## ordered Ge₁.₅Si₁.₅C (space group Cm, No. 8)
r2SCAN results
E_form: 0.25 eV/atom